## Al7BN8 (Cm, monoclinic), C(N), an ordered alloy, on the 2a site with 1 B + 3 Al neighbours at a mean 1.83 Å
hybrid DFT (HSE06) results
distance from the C atom to its nearest neighbour, N (charge +5): 1.16 Å
displacement of the C atom from the lattice site (charge +5): 2.51 Å